First-principles data

Formula & Space group & System & Functional & Remark & Result \\
\hline
monoclinic HfO$_{2}$ & P2$_{1}$/c & (Lu$_{\mathrm{Hf}}$ + W$_{\mathrm{Hf}}$) complex, lowest-energy structure taken separately for each charge & DD-r²SCAN & the supercell may bias an open shell's anisotropy; not checked against measurements & lowest principal elastic dipole moment at charge -1 and E$_{F}$ = E$_{v}$ (positive sign: defect expands the lattice) 1.1 eV; elastic dipole P$_{mid}$ (intermediate eigenvalue, positive for outward expansion of the crystal), charge -1, E$_{F}$ = VBM 2.8 eV; elastic dipole tensor, max. principal value (q = -1, E$_{F}$ at VBM, > 0 for expansion) 7.9 eV \\
theta-Al$_{2}$O$_{3}$ & - & (Hf$_{\mathrm{Al}}$ + V$_{\mathrm{O}}$) complex, lowest-energy structure taken separately for each charge & r2SCAN meta-GGA & the supercell may bias an open shell's anisotropy; not checked against measurements & P$_{min}$ (q = 0), lowest principal value of the elastic dipole tensor P$_{ij}$ (P > 0 for expansion) 5.3 eV; P$_{2}$ (q = 0), elastic dipole tensor eigenvalue with P$_{1}$ ≤ P$_{2}$ ≤ P$_{3}$ (positive for expansion) 7.1 eV; P$_{1}$ in the 0 charge state (elastic dipole principal values ordered P$_{1}$ ≥ P$_{2}$ ≥ P$_{3}$, positive for dilatation of the crystal) 13.1 eV \\
α-quartz SiO$_{2}$ & - & (Sn$_{\mathrm{Si}}$ + O$_{\mathrm{i}}$) complex, lowest-energy structure taken separately for each charge & r2SCAN meta-GGA & the supercell may bias an open shell's anisotropy; not checked against measurements & lowest principal elastic dipole moment at charge +1 and E$_{F}$ = E$_{v}$ (positive sign: defect expands the lattice) 0.1 eV; elastic dipole P$_{mid}$ (intermediate eigenvalue, positive for outward expansion of the crystal), charge +1, E$_{F}$ = VBM 5.1 eV; elastic dipole tensor, max. principal value (q = +1, E$_{F}$ at VBM, > 0 for expansion) 12.6 eV \\